trigonal CuCrF6 (copper chromium fluoride) (space group P312, no. 149) by r²SCAN+U => computed band gap 0.2 eV